With CCSD(T)//ωB97X-D3(BJ), we obtain for the gas-phase ligand-exchange reaction NbBr$_5$ + SiH$_2$Cl$_2$ → NbHBr$_4$ + SiHBrCl$_2$ (remark: not checked against measurements) a ΔH of reaction at 298 K of 11.0 kJ mol⁻¹.